DFT results

- TaScMg2O6 (#146): RPA@r2SCAN formation energy from the elements -3.28 eV atom⁻¹
- BaSrScFeO6 (F-43m): r2SCAN+rVV10 (remark: not the ground state) formation energy from the elements -2.84 eV atom⁻¹
- Fe4PtPd (F-43m): PBEsol formation energy from the elements -0.05 eV atom⁻¹
- La2SbTe (Cmme): vdW-DF3-opt2 formation energy from the elements -1.49 eV atom⁻¹
- GeBi2S2Te2 (#44): vdW-DF-cx formation energy from the elements -0.20 eV atom⁻¹
- Ni7Cr (#225): OFR2 (remark: doubtful: it includes the strain energy of another functional's geometry) formation energy from the elements 0.03 eV atom⁻¹
- Sn4CdSe5 (#87): PET-OMAD-S (machine-learned potential) formation energy from the elements -0.45 eV atom⁻¹
- AgPt2Fe (#123): PBEsol formation energy from the elements -0.12 eV atom⁻¹
- Rh2GeAs (#26): r2SCAN+SOC (remark: doubtful: it includes the strain energy of another functional's geometry) formation energy from the elements -0.60 eV atom⁻¹
- Pd2V5 (#139): PBEsol formation energy from the elements -0.16 eV atom⁻¹
- Cd3Hg2S4Te (#160): HSE06 (remark: doubtful: it includes the strain energy of another functional's geometry) formation energy from the elements -0.51 eV atom⁻¹
- Ge2Pb7C3 (#8): PET-MAD-S 1.6 (machine-learned potential) formation energy from the elements 0.73 eV atom⁻¹
- InK3F6 (#87): PET-MAD-S 1.6+D3(BJ) (machine-learned potential) formation energy from the elements -3.04 eV atom⁻¹
- ZnAg2Au3 (#65): PBEsol formation energy from the elements -0.12 eV atom⁻¹
- Cu3KS2 (#166): HSE06 (remark: doubtful: it includes the strain energy of another functional's geometry) formation energy from the elements -0.44 eV atom⁻¹
- Ti3Mg (Pm-3m): PBEsol formation energy from the elements 0.16 eV atom⁻¹